r2SCAN+rVV10 gives PdAu2F8 (C2/m) a Pd 4d orbital occupancy per atom of 7.7, a palladium 4d band centre (filled states only, valence band top at zero) of -3.68 eV, an Au 5d orbital occupancy per atom of 9.1, a gold 5d band centre (filled states only, valence band top at zero) of -2.39 eV, a F 2p orbital occupancy per atom of 5.5 and a fluorine 2p band centre (filled states only, valence band top at zero) of -4.08 eV.

r2SCAN gives TaNbCrMn (F-43m) a Mn 3d orbital occupancy per atom of 5.9 and a Mn 3d-band center vs. E_F (occupied states) of -1.70 eV.

r2SCAN gives Ca2Pd4GaAl3 (P-4m2) a Pd 4d orbital occupancy per atom of 9.4, a Pd 4d-band center vs. E_F (occupied states) of -3.73 eV, a Ga 4s orbital occupancy per atom of 1.3, a Ga 4s-band center vs. E_F (occupied states) of -6.57 eV, a Ga 4p orbital occupancy per atom of 2.3 and a Ga 4p-band center vs. E_F (occupied states) of -2.99 eV.

r2SCAN predicts that Mg3Rh2Ag (P4/mmm) has a Rh 4d orbital occupancy per atom of 8.9, a Rh 4d-band center vs. E_F (occupied states) of -1.90 eV, an Ag 4d orbital occupancy per atom of 9.9 and an Ag 4d-band center vs. E_F (occupied states) of -5.43 eV.

r2SCAN predicts that LaZn2Sn2 (I4/mmm) has a Sn 5s orbital occupancy per atom of 1.5, a Sn 5s-band center vs. E_F (occupied states) of -7.95 eV, a Sn 5p orbital occupancy per atom of 3.4 and a Sn 5p-band center vs. E_F (occupied states) of -3.14 eV.

r2SCAN gives SrIrSiO6 (P312) an Ir 5d orbital occupancy per atom of 6.1, an iridium 5d band centre (filled states only, valence band top at zero) of -4.75 eV, a Si 3p orbital occupancy per atom of 0.8, a silicon 3p band centre (filled states only, valence band top at zero) of -5.37 eV, an O 2p orbital occupancy per atom of 4.9 and an oxygen 2p band centre (filled states only, valence band top at zero) of -3.29 eV.

r2SCAN predicts that Sc3SbS (C2/c) has a S 3p orbital occupancy per atom of 4.7 and a S 3p-band center vs. E_F (occupied states) of -5.51 eV.

r2SCAN+rVV10 gives In4Se3S (P63mc) an In 5s orbital occupancy per atom of 1.1, an indium 5s band centre (filled states only, valence band top at zero) of -5.65 eV, an In 5p orbital occupancy per atom of 1.7, a Se 4p orbital occupancy per atom of 4.4, a selenium 4p band centre (filled states only, valence band top at zero) of -2.74 eV and a S 3p orbital occupancy per atom of 4.6.

r2SCAN gives FeRh4CuAl2 (P4/mmm) a Fe 3d orbital occupancy per atom of 6.3, a Fe 3d-band center vs. E_F (occupied states) of -3.91 eV, a Rh 4d orbital occupancy per atom of 8.5, a Rh 4d-band center vs. E_F (occupied states) of -2.68 eV, a Cu 3d orbital occupancy per atom of 9.7 and a Cu 3d-band center vs. E_F (occupied states) of -2.39 eV.

r2SCAN gives ZnGeAsP (R3m) a Zn 3d orbital occupancy per atom of 10, a Zn 3d-band center vs. E_F (occupied states) of -7.19 eV, a Ge 4s orbital occupancy per atom of 1.3, a Ge 4s-band center vs. E_F (occupied states) of -10.02 eV, a Ge 4p orbital occupancy per atom of 2.4 and an As 4s orbital occupancy per atom of 1.7.

r2SCAN predicts that Na3PtGa3O8 (R-3m) has an O 2p orbital occupancy per atom of 5.0 and an oxygen 2p band centre (filled states only, valence band top at zero) of -2.72 eV.

r2SCAN predicts that Sc2MgAg2 (P4/mbm) has a Sc 3d orbital occupancy per atom of 1.9, a Sc 3d-band center vs. E_F (occupied states) of -1.52 eV, an Ag 4d orbital occupancy per atom of 9.7 and an Ag 4d-band center vs. E_F (occupied states) of -5.51 eV.

r2SCAN gives Sc3Ir (Immm) a Sc 3d orbital occupancy per atom of 1.9, a Sc 3d-band center vs. E_F (occupied states) of -1.58 eV, an Ir 5d orbital occupancy per atom of 8.1 and an Ir 5d-band center vs. E_F (occupied states) of -2.98 eV.

r2SCAN predicts that ordered Ga1.5Al0.5O3 (P-1) has an O 2p orbital occupancy per atom of 5.0 and an oxygen 2p band centre (filled states only, valence band top at zero) of -2.57 eV.

r2SCAN+rVV10 predicts that C10H15NO (P21) has a N 2p orbital occupancy per atom of 3.5 and a nitrogen 2p band centre (filled states only, valence band top at zero) of -4.14 eV.

r2SCAN gives LaCo2B2C (I4/mmm) a B 2p orbital occupancy per atom of 2.6, a B 2p-band center vs. E_F (occupied states) of -3.98 eV, a C 2p orbital occupancy per atom of 3.3 and a C 2p-band center vs. E_F (occupied states) of -4.37 eV.